Computed values

1. hydroxylated (0001) surface of wurtzite ZnO with 5.6 bridging OH groups per nm², surface Zn atom (bonded to 4 O, and to Cl of the adsorbate; 1.2 Å below the adsorbate-free surface's top heavy atom) beside reacted TaCl5 (split into Cl4Ta (on O and Zn) and Cl (on Zn)), θ = 0.92 nm⁻²: r2SCAN ΔSCF on r2SCAN+rVV10 geometries (remark: its lab check passed, but had no case like this; the slab has an unscreened polarization field; other products may be lower) final-state (screening) part of the Zn 2p3/2 shift (relative to the substrate's own line) 0.27 eV